Calculated properties

Ir4Ge3Si (No. 6)
functional: DFT (r2SCAN)
volume: 15 Å³ per atom

CuNiSb (No. 216)
functional: DFT (r2SCAN)
volume: 16 Å³ per atom